Calculated properties

Calculations on Hg2Ge2PAs3 (Pc) with DFT-HSE06 (remark: doubtful: it includes the strain energy of another functional's geometry) yield a relative energy vs. the C2 ordering with 50% heteroatomic pairs of 0.968 meV atom⁻¹.